Computed values

[PBEsol] HfTiSi4 (F222): bulk elastic modulus = 150 GPa
[PET-OMat-S (machine-learned potential)] Y5CN4 (R-3m): bulk elastic modulus = 145 GPa
[PBEsol] Sc2Rh3Ga (P-3m1): bulk elastic modulus = 172 GPa
[HSE06] Ti2InAl (P4/mmm): bulk elastic modulus = 115 GPa